Computed values

According to HLE17, the (010) surface of monoclinic barium calcium molybdenum oxide Ba2CaMoO6 (C2/m, No. 12) (5.9 Å thick) has a calculated smallest direct gap of 2.677 eV.
According to SOGGA, Pb(Bi) in monoclinic intermetallic PtPd4Bi (C2/m, No. 12) (substituted fraction x = 1/6) (remark: doubtful: it includes the strain energy of another functional's geometry) has a substitution energy of 0.0 eV.
According to DFT (PBEsol), tetragonal intermetallic LaAg6Al2 (P4/mmm, No. 123) has a density of states within about 0.4 eV of the Fermi level of 0.440 states/eV per atom.
At the DFT (r2SCAN) level, P(O) in tetragonal AgBO2 (silver metaborate) (I-42d, No. 122) (substituted fraction x = 1/16) shows a net spin moment of the cell of 1 μB and a largest spin moment on one atom of 0.153 μB.
According to DFT (r2SCAN), Ga substituting for Ge in Fe3Ge (Fm-3m) (1 in 8) has a lattice constant a of 5.754 Å, a mean distance from the doped site to its 8 nearest neighbours of 2.501 Å and a change in volume per atom of 0.094 %.
According to hybrid DFT (HSE06), the (010) surface of monoclinic Sc2Ge2Te5 (Cm, No. 8) (5.8 Å thick) has an ionization potential of 5.4 eV.
According to DFT (PBEsol), the (100) surface of tetragonal intermetallic BaPtIn3 (I4mm, No. 107) (9.5 Å thick) has a density of states within about 0.2 eV of the Fermi level of 0.537 states/eV per atom.
At the DFT (PBEsol) level, a thin film exposing the (10-10) face of intermetallic Co3AuSn2 (approximately 11 Å thick, indexed in the ordered unit cell, with Si on the outermost Sn sites) shows a magnetic moment of 0.4 μB/atom.
At the optPBE-vdW level, Vac(Mg)^{0} in a sheet of magnesium manganese iodide Mg2MnI6 (36-atom host supercell) shows a work function of 5.9 eV.
According to hybrid DFT (HSE06), orthorhombic intermetallic Y3Cu3AlIn2 (Amm2, No. 38) (remark: doubtful: it includes the strain energy of another functional's geometry) has an energy of mixing from YCuIn and YCuAl in the P-62m structure of 2.025 meV/atom.
According to hybrid DFT (HSE06), Vac(Cu)^{0} in monoclinic Cu2CdSnS3Se (Cm, No. 8) (32-atom host supercell) has a calculated widest gap near the Fermi level of 1.190 eV and a calculated gap between filled and empty levels of 0.000 eV.
According to PET-OMAD-S (machine-learned potential), the (110) surface of TlPS3 (Immm) (10.2 Å film) has a surface energy of 0.1 J/m2.
At the HLE17 level, Ru(In) in thortveitite-type indium disilicate (substituted fraction x = 1/6) shows a net spin moment of the cell of 1.009 μB and a largest spin moment on one atom of 0.903 μB.
At the hybrid DFT (HSE06) level, monoclinic La2Co2PbGe3Si2 (C2, No. 5) shows a density of states within about 0.4 eV of the Fermi level of 0.281 states/eV per atom and an energy of mixing from LaCoGe2Si and LaCoPb2Si in the I4mm structure of 32.26 meV/atom.
According to EV93, the (11-20) surface of rhombohedral cesium lutetium telluride CsLuTe2 (R-3m, No. 166) (6.6 Å thick) has an electron affinity of 2.2 eV.
At the DFT (r2SCAN) level, the (10-10) surface of hexagonal intermetallic YAuIn (P-62m, No. 189) (13.2 Å thick) shows a mean distance to the nearest neighbour of 2.890 Å, a distance between the film's outermost nuclei of 11.64 Å and a shortest distance between two atoms of 2.814 Å.
At the DFT (PBEsol) level, Vac(Zn)^{0} (12-fold site) in hexagonal intermetallic LaPt4Zn6 (P-6m2, No. 187) (33 atoms per supercell, pure elements as reference) (remark: doubtful) shows a formation energy of 1.7 eV.
According to BLYP, cubic PtGe2 (platinum digermanide) (Fm-3m, No. 225) has a density of states within about 0.2 eV of the Fermi level of 0.420 states/eV per atom and a mean Fermi velocity of 7.549 10⁵ m/s.
At the DFT (r2SCAN) level, Ga(Cd) (site 1 of 2) in monoclinic magnesium cadmium zinc sulfide Mg2Cd2ZnS5 (Cm, No. 8) (dopant: Ga, 25%) shows a lattice constant a of 13.28 Å, a lattice constant b of 4.013 Å, a lattice constant c of 9.877 Å, a mean distance from the doped site to its 4 nearest neighbours of 2.461 Å and a change in volume per atom of -0.329 %.
At the DFT (r2SCAN) level, Ca(i)^{0} in cubic rubidium calcium cadmium fluoride Rb2CaCdF6 (Fm-3m, No. 225) (40-atom host supercell) shows a net spin moment of the cell of 0.000 μB and a largest spin moment on one atom of 0.000 μB.
According to hybrid DFT (HSE06), monoclinic Ba4GeTeI2 (P2/m, No. 10) has a calculated band gap of 0.6 eV.
According to hybrid DFT (HSE06), the (100) surface of orthorhombic lead cadmium sulfide Pb4CdS5 (Immm, No. 71) (4.1 Å thick) (remark: doubtful: the cells may differ in a second way, such as a distortion that only some of them made, so their differences needn't come from the stated change) has an electron affinity of 2.9 eV.
At the DFT (r2SCAN) level, the (100) surface of Ga4AlAs5 (I-4) (4.5 Å film) (remark: doubtful: it includes the strain energy of another functional's geometry) shows a surface energy of 1.3 J/m2.
At the hybrid DFT (HSE06) level, In(Sn) in tetragonal intermetallic Y4SnBi2 (I-42d, No. 122) (substituted fraction x = 1/4) shows a substitution energy of 0.7 eV.
According to DFT (r2SCAN), the (0001) surface of CrRh2 (P63/mmc) (19.1 Å film) has a surface energy of 1.5 J/m2.
According to hybrid DFT (HSE06), the (110) surface of Pt3Ag7 (Pmm2) (6.9 Å film) has a calculated band gap of 0.0 eV.
At the optPBE-vdW level, the (11-20) surface of trigonal CaMg2PBi (P3m1, No. 156) (8.9 Å thick) shows an ionization potential of 4.4 eV.
According to r²SCAN+rVV10, Mn(Mo) in tetragonal intermetallic Ta3Mo2 (I4/mmm, No. 139) (substituted fraction x = 1/10) has a density of states within about 0.4 eV of the Fermi level of 0.809 states/eV per atom.
According to PBEsol+DMFT, cubic intermetallic NbCo4Al (F-43m, No. 216) has a largest lasting moment of a d shell in the paramagnet of 0.226 μB and a largest instantaneous moment of a d shell of 1.741 μB.
According to DFT (r2SCAN), Ni(Si) in orthorhombic MgCu2SiS4 (Pmn2_1, No. 31) (substituted fraction x = 1/4) has a lattice constant a of 7.530 Å, a lattice constant b of 6.418 Å, a lattice constant c of 6.182 Å, a mean distance from the doped site to its 4 nearest neighbours of 2.202 Å and a change in volume per atom of 0.210 %.
According to SevenNet-l3i5 (machine-learned potential), Hf5ZrC4N2 (C2/m) has a formation energy of -1.3 eV/atom.
At the DFT (PBEsol) level, Se(S) in orthorhombic AgPS (Pnma, No. 62) (substituted fraction x = 1/8) shows a substitution energy of 0.3 eV.